DFT results

## TiWV<sub>2</sub>O<sub>8</sub> (space group P2, no. 3), 1 + 1 superlattice
WC results
remark: doubtful: it includes the strain energy of another functional's geometry
heat of formation: -2.47 eV per atom

## Co2AgPd (space group P-6m2), 4 + 4 superlattice
GGA-PBE results
crystallographic density D<sub>x</sub>: 9.863 g/cc
mean NN distance: 2.662 Å
a-axis length: 2.705 Å
cell parameter along the c axis: 35.29 Å
average distance from Ag to its 12 nearest neighbors: 2.740 Å
average distance from Pd to its 12 nearest neighbors: 2.668 Å

## Cs<sub>2</sub>V<sub>2</sub>I<sub>3</sub>Br<sub>3</sub> (space group P-6m2, no. 187), 1 + 1 superlattice
r2SCAN+rVV10 results
remark: doubtful: it includes the strain energy of another functional's geometry
heat of formation: -1.63 eV per atom

## ZrBr<sub>2</sub>Cl<sub>2</sub> (space group P-1, no. 2), 1 + 1 superlattice
PBE+D3(BJ) results
remark: doubtful: the k-points may have missed a band edge, or a crossing of bands
effective mass of electrons: 3.10 m_0

## YNiIr (space group Pma2, no. 28), 2 + 2 superlattice
PET-OMat-S (machine-learned potential) results
Hill shear modulus: 61.69 GPa
E<sub>Hill</sub>: 162.9 GPa
ν<sub>VRH</sub>: 0.320
longitudinal sound velocity v<sub>l</sub> (polycrystalline): 4.556 km/s
polycrystalline transverse sound velocity: 2.343 km/s
Debye temperature from elastic wave velocities: 305.4 K

## Al4SbAs3 (space group P3m1)
PET-MAD-S 1.6 (machine-learned potential) results
second-order elastic constant C<sub>44</sub>: 29.72 GPa
maximum zone-centre vibrational frequency of the computational cell: 373.4 1/cm
ν<sub>VRH</sub>: 0.265
empirically predicted hardness H<sub>V</sub>: 5.348 GPa
longitudinal sound velocity v<sub>l</sub> (polycrystalline): 5.365 km/s
polycrystalline transverse sound velocity: 3.034 km/s

## WS2, sheet
PBE+D3(BJ) results
CBM depth below vacuum: 3.72 eV

## GaSe (gallium selenide), 2D slab
r2SCAN+D3(BJ) results
theoretical band gap: 2.56 eV

## Cu<sub>2</sub>ScGaO<sub>4</sub> (space group P-3m1, no. 164), 1 + 1 superlattice
optB88-vdW results
remark: doubtful
hole effective mass m<sub>h</sub>* harmonically averaged over directions: 1.292 m_0

## Ga<sub>2</sub>AlInP<sub>4</sub> (space group P-42m, no. 111), 1 + 1 superlattice
GGA-PBE results
V/N: 22.1 A^3/atom

## NiPd (space group P-3m1), 4 + 4 superlattice
GGA-PBE results
remark: doubtful
total magnetic moment per atom: 0.47 μB per atom

## anatase hafnium oxide
GW (G0W0 from PBE) results
theoretical band gap: 6.28 eV
measured: HfO2 (phase not stated): band gap 6.0 eV

## Na<sub>2</sub>TaNbO<sub>6</sub> (space group Pmm2, no. 25), 2 + 2 superlattice
r2SCAN meta-GGA results
heat of formation: -2.84 eV per atom

## Ta<sub>2</sub>Nb<sub>2</sub>AsP<sub>3</sub> (space group Cm, no. 8), 1 + 1 superlattice
GGA-PBE results
average distance from Nb to its 6 nearest neighbors: 2.566 Å
average distance from Ta to its 6 nearest neighbors: 2.565 Å

## Zn<sub>2</sub>PBr, 2D slab
RPBE results
remark: doubtful
CBM depth below vacuum: 3.73 eV

## InSe (indium monoselenide), 2D slab, two layers, turned 180°, Se over Se
HSE06 hybrid DFT results
theoretical lowest direct band-gap energy E<sub>dir</sub>: 2.008 eV

## AgCuNiSn (space group Pm, no. 6)
r2SCAN meta-GGA results
near-Fermi-level density of states (DOS, window half-width ≈ 0.4 eV): 0.413 states/eV per atom

## NiCuIn (space group P3m1, no. 156)
PET-OMat-S (machine-learned potential) results
V/N: 15.5 A^3/atom

## Ni2BC (space group Pbcm), 2 + 2 superlattice
GGA-PBEsol results
heat of formation: 0.17 eV per atom

## In<sub>2</sub>PSb (space group P-4m2, no. 115)
GGA-PBE results
heat of formation: -0.13 eV per atom

## MoTe<sub>2</sub> (molybdenum ditelluride), 2D slab, two layers, turned 180°, Te over Te
DFT-LDA results
bilayer E<sub>bind</sub> per unit area: 0.089 J/m²

## BiSbTe<sub>3</sub>, 2D slab, two layers, parallel, Te over Te
PBEsol+D3(BJ) results
CBM depth below vacuum: 4.24 eV

## BaNiPdAs<sub>2</sub> (space group P2<sub>1</sub>/m, no. 11), 1 + 1 superlattice
GGA-PBEsol results
V/N: 20.5 A^3/atom

## Ga<sub>2</sub>TeSe, 2D slab, two layers, turned 180°, Te over a hollow
PBE+D3(BJ) results
remark: doubtful
CBM depth below vacuum: 4.53 eV

## PtNiSe<sub>2</sub>, 2D slab
PBE+D3(BJ) results
near-Fermi-level density of states (DOS, window half-width ≈ 0.2 eV): 0.625 states/eV per atom

## HfZrSn<sub>2</sub>O<sub>8</sub> (space group P-1, no. 2), 1 + 1 superlattice
SevenNet-0 (machine-learned potential) results
bulk elastic modulus: 179 GPa

## layered hexagonal aluminum nitride
GGA-PBEsol results
hole effective mass m<sub>h</sub>* harmonically averaged over directions: 0.521 m_0

## LaCo2Ge2 (space group I4/mmm)
DFT-LDA results
theoretical band gap: 0.00 eV

## BiSbSeTe<sub>2</sub>, 2D slab
PBE+D3(BJ) results
remark: doubtful
CBM depth below vacuum: 4.33 eV

## CsAlF<sub>4</sub> (cesium tetrafluoroaluminate) (space group I-4m2, no. 119)
r2SCAN meta-GGA results
hole effective mass m<sub>h</sub>* harmonically averaged over directions: 5.120 m_0

## TaCrP<sub>2</sub> (space group Imm2, no. 44)
PET-OMat-S (machine-learned potential) results
bulk elastic modulus: 159 GPa

## tetragonal Sn4TeSSe2 (space group #123), 1 + 1 superlattice
GGA-PBEsol results
heat of formation: -0.42 eV per atom